Formula; Symmetry; System; Theory; Remark; Result
YAg2InO4; P-3m1; -; r²SCAN; without LO-TO splitting; highest Γ-point phonon frequency 651 cm^-1
monoclinic GaScO3; No. 15; -; r²SCAN; -; effective longitudinal optical phonon frequency 78 meV
hexagonal GaYO3; No. 194; electrons in the conduction band; r²SCAN + SOC; -; "S at carrier concentration 1e+18 cm⁻³ and T = 300 K -366 μV K⁻¹; S at carrier concentration 1e+19 cm⁻³ and T = 300 K -178 μV K⁻¹; S at carrier concentration 1e+20 cm⁻³ and T = 300 K -54 μV K⁻¹"
monoclinic CrYOTe2; No. 12; T = 300 K; r²SCAN; -; "median mean free path Λ of thermal energy carriers 19 nm; median group velocity vg of the heat carriers 2.0 km s⁻¹; median relaxation time τ of the heat carriers 10 ps"
orthorhombic ZrNiBa2S5; No. 36; T = 300 K; r²SCAN+rVV10; -; "lattice thermal conductivity κL 1.9 W m⁻¹ K⁻¹; isotopically pure κph 2.0 W m⁻¹ K⁻¹; lattice thermal conductivity including grain-boundary scattering (100 nm grains) 1.5 W m⁻¹ K⁻¹; phonon thermal diffusivity Dph 1.2 mm²/s; volumetric heat capacity at constant volume 1.57 MJ/(m³ K); anharmonic phonon linewidth as a percentage of phonon frequency (weighted by heat capacity) 2.8"
tetragonal Zn2CdMgSe4; No. 121; valence-band holes; r²SCAN + SOC; -; "maximum PF/τ at room temperature 7.8 ×10¹⁰ W/(m K² s); maximum PF/τ at 600 K 27 ×10¹⁰ W/(m K² s); maximum PF/τ at 900 K 51 ×10¹⁰ W/(m K² s)"
triclinic AgY3O6; No. 2; T = 600 K; r²SCAN; -; "cubic force at classical thermal amplitudes (% of harmonic) 21; four-phonon percentage of the total scattering rate of heat-carrying phonons 8; off-diagonal contribution to lattice thermal conductivity in percent 11"
Zn3Se2S; Cc; electrons; HSE06 + SOC; -; "S at carrier concentration 1e+18 cm⁻³ and T = 300 K -258 μV K⁻¹; S at carrier concentration 1e+19 cm⁻³ and T = 300 K -96 μV K⁻¹; S at carrier concentration 1e+20 cm⁻³ and T = 300 K -25 μV K⁻¹"
rhombohedral SnSiO3; No. 148; valence-band holes; HSE06 + SOC; -; "S at carrier concentration 1e+18 cm⁻³ and T = 600 K 475 μV K⁻¹; S at carrier concentration 1e+19 cm⁻³ and T = 600 K 280 μV K⁻¹; S at carrier concentration 1e+20 cm⁻³ and T = 600 K 112 μV K⁻¹"
orthorhombic InBa2AsS5; No. 36; electrons in the conduction band; r²SCAN + SOC; -; "maximum PF/τ at room temperature 12 ×10¹⁰ W/(m K² s); maximum PF/τ at 600 K 22 ×10¹⁰ W/(m K² s); maximum PF/τ at 900 K 29 ×10¹⁰ W/(m K² s)"
SrIr2B2; Fddd; -; r²SCAN; -; "maximum phonon wavenumber 796 cm^-1; DOS-weighted average phonon frequency ωav 298 cm^-1; equivalent Debye temperature for the first phonon frequency moment 572 K; width of the largest phonon bandgap 141 cm^-1; zero-point energy 55.4 meV atom⁻¹; isochoric specific heat capacity (298 K) 0.205 J g⁻¹ K⁻¹"
monoclinic Gd2GeO5; No. 14; T = 300 K; r²SCAN; -; "median mean free path Λ of thermal energy carriers 15 nm; median group velocity vg of the heat carriers 2.6 km s⁻¹; median relaxation time τ of the heat carriers 5.7 ps"